| compound | symmetry | method | result |
|---|---|---|---|
| monoclinic Ba2GePo2S2 | P2_1/m, No. 11 | r2SCAN+rVV10 | energy above hull 0.0 meV/atom; cohesive energy 4.21 eV/atom; density 6.01 g/cm³; formation energy with spin-orbit coupling -1.378 eV/atom |
| TaPd2 | Immm | DFT-r2SCAN | wavelength (dip in reflectance) 460 nm; reflectance (dip in reflectance) 49 % |
| Sc5Zn2Bi | I4/mcm | DFT-r2SCAN | interband ε2 (0.5 eV) 60; interband ε2 (0.75 eV) 48; interband ε2 (1 eV) 43; interband ε2 (1.25 eV) 25; interband ε2 (1.5 eV) 19; interband ε2 (2 eV) 10 |
| monoclinic Ca5MgTe6 | C2/m, No. 12 | r2SCAN+rVV10 | elastic constant (C44) 32.5 GPa; elastic constant (C55) 33.1 GPa; elastic constant (C66) 27.2 GPa; elastic constant (C15) -8.0 GPa; elastic constant (C25) 7.6 GPa; elastic constant (C35) -0.2 GPa |
| C6H6CdINO3 | P-1 | r2SCAN+rVV10 | calculated least direct gap with spin-orbit coupling 3.35 eV |
| rhombohedral K4Y3ScTe8 | R-3m, No. 166 | r2SCAN+rVV10 | mean Bader charge (K) 0.79 e; mean Bader charge (Y) 1.88 e; mean Bader charge (Sc) 1.74 e; mean Bader charge (Te) -1.32 e |
| triclinic SrPuO2(SeO3)2 | P-1, No. 2 | DFT-HSE06 | calculated band gap 2.56 eV |
| CaNi6Ga4 | P-6m2 | DFT-r2SCAN | colour CIELAB (L*) 80; colour CIELAB (a*) -2; colour CIELAB (b*) 8; colour CIELAB (C*) 8 |